First-principles data

rev-vdW-DF2 run on the reaction cyclo[CCH(O)CH2CH2CHCH]* → cyclo[CCH(O)CH2CHCHCH]* + H* on Ru(10-11) (remark: not checked against measurements) finished: reaction energy (each species adsorbed separately) = -0.46 eV